* quartz-type germanium dioxide, Y dopant on a Ge site, charge +1, spin 1, about C1 symmetry, nucleus: Ge with 4 O at 1.72 to 1.81 Å, 4.04 Å from the atom with the most spin: DD-PBE0 on HSE06 geometries (remark: a lower, rearranged state exists; the ground state is unsure) ⁷³Ge quadrupolar coupling constant -31.9 MHz, N↑ − N↓ in the atom's Voronoi cell -0.008 electrons